RPBE on r²SCAN geometries run on interstitially incorporated Ru in amorphous W36Si14N50, relaxed from the largest voids, site-averaged (remark: not checked against measurements; a learned potential made the glass; the glass settled further at some sites) finished: dissolution energy relative to bulk Ru = 1.01 eV